Calculated properties

Formula & Symmetry & Case & Theory & Remark & Result \\
\hline
CsF & - & F migration by the vacancy mechanism, rock-salt, charge +1 & RPA+ on HSE06's orbitals & - & migration barrier (one hop, over the shortest distance, 4.25 Å) 0.53 eV \\
corundum aluminum(III) oxide & - & interstitial Ru diffusion, charge state +1, unpaired electrons: 1 & HSE06 & this method missed its lab check & migration barrier (within the (0 0 1) plane) 2.83 eV \\
hexagonal lanthanum sesquioxide & P-3m1, #164 & interstitial Ga diffusion, charge state +1 & r2SCAN & - & migration barrier (within the (0 0 1) plane) 1.67 eV; upper bound on the migration barrier (in all three dimensions) 1.80 eV \\
α-quartz germanium(IV) oxide & P3$_1$21, #152 & vacancy-mediated C diffusion on the O sublattice, charge state -2 & r2SCAN & - & migration barrier (along [0 0 1]) 2.76 eV; top of the highest hop in which the guest moves 2.54 eV; upper bound on the migration barrier (in all three dimensions) 3.38 eV \\
Y5Ge3O & P63/mcm & O migration by the interstitial mechanism, path: the easiest & r2SCAN on a learned potential's paths & - & migration barrier 0.71 eV \\
rutile titanium(IV) oxide & - & interstitial Au diffusion, charge state +3 & CCSD(T) embedded in RPA+ & The test that the top is a first-order saddle didn't settle; this method missed its lab check & migration barrier (along [0 0 1]) 0.86 eV \\
zinc-blende aluminium arsenide & F-43m, #216 & interstitial Ru diffusion, charge state +2 & r2SCAN & At the highest saddle the closed shell isn't the lowest electronic state; If the spin changes on the way, to 2 unpaired electrons, the barrier in r2SCAN in the smaller cell could be as low as 2.23 eV; If the spin changes on the way, to 4 unpaired electrons, the barrier in r2SCAN could be as low as 2.14 eV; If the spin changes on the way, to 4 unpaired electrons, the barrier in HSE06 could be as low as 2.14 eV & migration barrier (in all three dimensions) 2.38 eV \\
Si & Fd-3m & Sb migration by the vacancy mechanism, diamond-cubic, on Si's site, paired with a vacancy of Si, charge -1 & r2SCAN & - & migration barrier (in all three dimensions) 1.21 eV \\
diamond-cubic carbon & - & interstitial H diffusion, charge state -1 & HSE06 & - & migration barrier (in all three dimensions) 2.48 eV \\
SrCu$_2$O$_3$ & Cmmm, #65 & $\mathrm{V_{Sr}}$ migration, ion charge: 2, path: the easiest & r2SCAN on a learned potential's paths & - & migration barrier 2.46 eV \\
4H-carborundum & - & vacancy-mediated Bi diffusion on the Si sublattice, charge state +1, unpaired electrons: 2 & r2SCAN & this method missed its lab check & migration barrier (within the (0 0 1) plane) 6.50 eV \\
Y3Al5O12 & Ia-3d & Li migration by the interstitial mechanism, garnet, charge +1 & HSE06 & - & migration barrier (in all three dimensions) 0.27 eV \\
HfO2 & - & La migration by the vacancy mechanism, polar orthorhombic, on Hf's site, paired with a vacancy of Hf, charge -5 & HSE06 & The r2SCAN search in 96 sites also met a path whose top is at only about 2.7 eV; this method missed its lab check & migration barrier (within the (0 1 0) plane) 3.18 eV \\
wurtzite beryllium monoxide & - & interstitial Cu diffusion, charge state +1 & HSE06 & this method missed its lab check & migration barrier (within the (0 0 1) plane) 0.39 eV \\
ordered zinc-blende In$_{0.5}$Ga$_{0.5}$As & - & interstitial H diffusion, charge state +1 & HSE06 & - & migration barrier (along [0 1 0]) 0.71 eV \\
WS2 & P63/mmc & As migration by the interstitial mechanism, bulk 2H, charge -1 & r2SCAN & In r2SCAN a form with the displaced host atom further from the guest, or the host further rearranged, lies up to 0.3 eV below the lowest compact form & migration barrier (within the (0 0 1) plane) 0.86 eV \\